DFT results

We ran LDA on Ga3Al2BAsSb5 (space group Cm, No. 8) (remark: doubtful: the gap is so narrow that the bands may be crossed or inverted) and found that its calculated E_gap is 0.03 eV.

We ran LDA on a neutral Nb interstitial (Nb(i)) in NbSeTe (space group P3m1, No. 156) (36-atom cell, μi = μi(pure element)) (remark: doubtful: it includes the strain energy of another functional's geometry) and found that its formation energy is -1.20 eV.

We ran PBE on a (001)-oriented surface of osbornite (titanium(III) nitride) (8.4 Å thick film) and found that its N(E) within ~0.2 eV of EF is 0.556 states/eV per atom.

When the Pt2Mo-type VNi2 (001) surface (space group Immm, No. 71) (11.3 Å thick film) is calculated with PBEsol, the N(E) within ~0.2 eV of EF is 1.202 states/eV per atom.

When a neutral vacant Sn site (Va(Sn)) (6-fold site) in spinel tritin tetranitride (space group Fd-3m, No. 227) (28 atoms/cell) is calculated with rSCAN, the cell spin magnetic moment is 4 μB and the highest spin magnetic moment among all atomic sites is 0.503 μB.

When the (110) surface of zinc-blende TiC (space group F-43m) (5.0 Å film) is calculated with LAK, the E_vac − E_CBM is 3.47 eV.

We ran r2SCAN on a neutral vacant W site (Va(W)) in ZrWN2 (space group P-6m2, No. 187) (32 atoms/cell) and found that its N(E) within ~0.4 eV of EF is 0.368 states/eV per atom.

When the Ru3Ni (110) surface (space group Cmc2_1, No. 36) (13.5 Å thick film) is calculated with PBE, the calculated E_gap is 0.00 eV.

When a substitutional Ga impurity at the Hg site (Ga(Hg)) (site 2 of 3) in Cd3Hg3S5Se (space group P3m1, No. 156) (substituted fraction x = 1/9) is calculated with SevenNet-0 (machine-learned potential), the substitution energy E_sub is -1.34 eV.

When YInAl2O6 (space group R32, No. 155) is calculated with SevenNet-l3i5 (machine-learned potential), the average volume per atom is 10.4 Å^3/atom.

When a substitutional Sn impurity at the P site (Sn(P)) (site 2 of 6) in GaAl5P6 (space group Cm, No. 8) (substituted fraction x = 1/18) is calculated with HSE06 (remark: doubtful), the cell spin magnetic moment is 1 μB and the highest spin magnetic moment among all atomic sites is 0.342 μB.

We ran PET-OMat-S (machine-learned potential) on the AuCd (11-20) surface (space group R-3m, No. 166) (6.0 Å thick film) and found that its surface energy γ is 0.51 J/m^2.